Task: estimate the r²SCAN result for tetragonal Ba2AgTeO6 in I4/m.
Answer: ρ 6.82 g/cc, energy relative to the most stable decomposition products -7 meV per atom and cohesion energy 4.51 eV/atom

Q: What does r2SCAN+rVV10 give for orthorhombic BaAl2Te4 in Ama2?
A: The enthalpy of formation is -1.0 eV/atom.

Task: estimate the HSEsol result for orthorhombic germanium diselenide (GeSe2) in Fdd2.
Answer: magnetic moment 0.0 μB per atom

Q: What does r2SCAN+U give for monoclinic MgV2F6 in P2_1?
A: The maximum magnetic moment on an individual atom is 2.28 μB, the net magnetization is 0.00 T and the energy of the lowest non-ferromagnetic order relative to the ferromagnetic state is -8.8 meV per magnetic atom.

Q: What does r2SCAN+rVV10 give for tetragonal Co2OCl2 in I-4m2?
A: The enthalpy of formation is -1.0 eV/atom.

Q: What does GGA-PBE give for orthorhombic SrCaCu in Pnma?
A: The enthalpy of formation is 0.0 eV/atom.

Task: estimate the r²SCAN result for orthorhombic PtCuSi in Pnma.
Answer: mean atomic volume 14 Å³ per atom

Task: estimate the r2SCAN+rVV10 result for hexagonal SrIrP in P-6m2.
Answer: ρ 8.04 g/cc, energy relative to the most stable decomposition products 154 meV per atom, cohesion energy 5.32 eV/atom and electronic DOS g(E_F) 0.69 per eV per atom

Q: What does r2SCAN+U give for triclinic Li4Fe5(PO4)6 in P1?
A: The enthalpy of formation is -2.3 eV/atom.

Q: What does r2SCAN+U give for tetragonal spinel MnV2O4 in I4_1/a (gap: own, wavelength: 589, thickness: 500)?
A: The calculated optical absorption edge minus bandgap is 0.03 eV, the calculated Kane energy at the minimum direct band gap is 0.06 eV, the real part of the complex refractive index at 589 nm is 1.95 and the Δn(589 nm) is 0.088.

Q: What does r²SCAN give for Sr2AlPaO6 in I4/m?
A: The ρ is 6.60 g/cc and the cohesion energy is 6.53 eV/atom.

Task: estimate the r2SCAN+rVV10 result for Tl2TiBr6 in P4/mnc.
Answer: energy change ΔE on giving off solid Br 1.36 eV/atom and first-step mass loss due to Br release 8.5 %

Q: What does r2SCAN+U give for monoclinic NiCoF6 in P2/c?
A: The enthalpy of formation is -2.0 eV/atom.

Task: estimate the r2SCAN+U result for cubic manganese gallate (MnGa2O4) in Fd-3m.
Answer: enthalpy of formation -2.2 eV/atom

Task: estimate the GGA-PBE result for monoclinic LiLaO2 in P2_1/c.
Answer: magnetic moment 0.0 μB per atom

Q: What does r2SCAN+U give for monoclinic CrSi2O5(OH) in C2?
A: The ρ is 3.03 g/cc and the energy relative to the most stable decomposition products is 9 meV per atom.